{"formula": "2×1 reconstruction of Ge(100) saturated with one H per dimer atom, compared against amorphous SiO2 carrying 4.1 OH per nm²", "case": "initial uptake of SiHCl3 with no inhibitor, precursor at 10 Pa", "xc": "transition-state theory on rev-vdW-DF2//r2SCAN+rVV10 (no better than guessing on published processes)", "remark": "this method missed its lab check on sticking probabilities; first steps on ideal surfaces, not a film's selectivity; one patch of a glass that a learned potential made; the limits are for a further step that takes 1 s or no time; the slab has a lower form; this approach missed its lab check on selectivity; uptake on SiO2 may be too low", "log10 relative uptake rate (H-terminated Ge vs. SiO2, 400 °C, lower limit)": -5.6, "log10 relative uptake rate (H-terminated Ge vs. SiO2, 500 °C, lower limit)": -4.6, "log10 relative uptake rate (H-terminated Ge vs. SiO2, 600 °C, lower limit)": -3.8, "log₁₀ of the H-terminated Ge to SiO2 uptake-rate ratio at 400 °C (upper limit)": -3.4, "log₁₀ of the H-terminated Ge to SiO2 uptake-rate ratio at 500 °C (upper limit)": -2.7, "log₁₀ of the H-terminated Ge to SiO2 uptake-rate ratio at 600 °C (upper limit)": -2.1}